Simulation summary

| formula | symmetry | case | observed | method | remark | result |
|---|---|---|---|---|---|---|
| IrCo4Ni3 | P3m1 | - | - | BLYP | - | net magnetic moment 1.07 μB/atom |
| SrMg2P2O8 | P-3 | - | - | HSE12s | - | calculated smallest direct gap 7.002 eV |
| MnRhPtAl | F-43m | (110) surface, 6.4 Å film | - | DFT-PBEsol | - | work function 4.83 eV |
| RuNi4Al5 | C2/m | (100) surface, 5.9 Å film | - | DFT-r2SCAN | - | surface energy 2.13 J/m2 |
| FrLiWO4 | I-4 | neutral Li on the W site (Li(W)), 28-atom cell, from the pure elements | - | DFT-PBEsol | - | formation energy 13.50 eV |
| TaW4MoN6 | P3m1 | neutral missing Ta atom (v(Ta)), 48-atom cell | - | DFT-r2SCAN | - | mean outward shift of the defect site's first shell of neighbours -0.216 Å; largest shift of a host atom 1.721 Å |
| ZnPo | F-43m | (110) surface, 11.1 Å film | - | DFT-r2SCAN | - | electron affinity 3.83 eV |
| Zr3VTe8 | R-3m | - | - | rVV10 | - | density of states within about 0.4 eV of the Fermi level 0.507 states/eV per atom; spin polarisation near the Fermi level 42.05 %; largest spin moment on one atom 1.670 μB |
| HfTa2MoC4 | I-4m2 | - | - | DFT (LDA) | - | density of states within about 0.4 eV of the Fermi level 0.383 states/eV per atom |
| ZrSnO4 | C2/c | (001) surface, 5.7 Å film | - | DFT-r2SCAN | - | surface energy 1.65 J/m2 |
| PtAu3In2 | C2/m | (100) surface, 12.7 Å film | - | DFT (LDA) | - | work function 4.70 eV |
| Mg2Si | P4/nmm | (100) surface, 4.1 Å film | bulk Mg2Si (antifluorite, Fm-3m): smallest direct gap 2.27 eV (E0 transition at k = 0, tentative assignment, electroreflectance) | mBEEF | doubtful: the gap is so narrow that the bands may be crossed or inverted | calculated smallest direct gap 0.061 eV |
| T′-La2CuO4 | I4/mmm | Mg substituting for Cu, 1 in 5 | - | DFT-HSE06 | - | density of states within about 0.4 eV of the Fermi level 0.050 states/eV per atom |
| ZrSnS4 | Pmn21 | freestanding sheet, 1 layer | - | DFT-HSE06 | - | mean electron effective mass 0.31 m_e |
| α-MoB2 | P6/mmm | Ga substituting for Mo, 1 in 8 | - | DFT (LDA) | doubtful: it includes the strain energy of another functional's geometry | substitution energy 3.02 eV |
| Mg2Y3In | P-3m1 | (10-10) surface, 9.1 Å film | - | r2SCAN+SOC | - | work function 3.38 eV |
| delafossite PdCoO2 | R-3m | substitutional Sc impurity at the Co site (Sc(Co)), 1 in 7 | - | DFT-PBEsol | - | density of states within about 0.4 eV of the Fermi level 0.358 states/eV per atom |
| Ta3NbCo8 | Imm2 | - | - | MACE-MPA-0 (machine-learned potential) | - | formation energy -0.21 eV/atom |
| KCuFCl2 | I4/mcm | (100) surface, 3.5 Å film | - | DFT-PBEsol | doubtful | density of states within about 0.2 eV of the Fermi level 0.252 states/eV per atom |
| Ga7P2As3Sb2 | R3m | substitutional N impurity at the P site (N(P)) (site 1 of 2), 25% N | - | LC-ωPBE | doubtful: the cell isn't fully relaxed | calculated widest gap near the Fermi level 3.480 eV; calculated gap between filled and empty levels 3.480 eV |
| GaAl4BP6 | P1 | Pb substituting for Al (site 2 of 4), 1 in 8 | - | DFT-HSE06 | doubtful: it includes the strain energy of another functional's geometry | substitution energy 2.82 eV |
| Y7Co2Te2 | Imm2 | substitutional S impurity at the Te site (S(Te)) (8-fold site), 1 in 6 | - | DFT (LDA) | doubtful: it includes the strain energy of another functional's geometry | substitution energy -1.09 eV |
| In3GaP2Sb2 | R3m | (11-20) surface, 10.8 Å film | - | DFT-r2SCAN | - | surface energy 0.51 J/m2 |
| RhPtCu2 | P4/mmm | neutral missing Cu atom (v(Cu)), 32-atom cell, from the pure elements | - | DFT-r2SCAN | - | formation energy 1.50 eV |